First-principles data

FePt2Ni9 (P4/mmm, No. 123)
functional: WC
magnetic moment: 0.78 μB/atom

ScTaO4 (Pmn21)
functional: DFT (PBEsol)
polycrystalline shear modulus in the Voigt-Reuss-Hill approximation: 24.82 GPa
E_Hill: 69.33 GPa
Hill-averaged Poisson ratio: 0.397
polycrystalline longitudinal elastic wave velocity vl: 5.912 km/s
transverse acoustic velocity vT in polycrystalline form: 2.446 km/s

HfZr3O8 (I-42m, No. 121), +2% axial strain along [110] at fixed cross-section
functional: DFT (PBEsol)
avg. NN distance rNN: 2.077 Å
shortest O–neighbor distance in the first coordination shell: 2.068 Å
distance from O to its farthest first-shell neighbor: 2.092 Å

Ta2NbP3 (P3m1, No. 156)
functional: PET-OMat-S (machine-learned potential)
remark: doubtful: it relaxed to a cell whose proportions differ from the given one's by over 8%
enthalpy of formation: -0.08 eV per atom